LiSrSb [Pnma] / r2SCAN, of the electrons alone / linear birefringence: 0.048 / optical index n: 2.920
rock salt lanthanum monotelluride [Fm$\bar{3}$m] / GGA-PBEsol / minimum eigenvalue of the electron-phonon resistivity tensor ρ$_{e}$-ph at 300 K: 23.48 uOhm cm / ratio of the largest to the smallest principal resistivity: 1.00 / phonon contribution to the electrical resistivity at 77 K (Ziman formula): 5.02 uOhm cm / temperature coefficient of the phonon-limited resistivity at 300 K: 0.34 % per K / τ$_{Drude}$(300 K): 8.5 fs / Drude plasma frequency ω$_{p}$ from PBEsol: 4.96 eV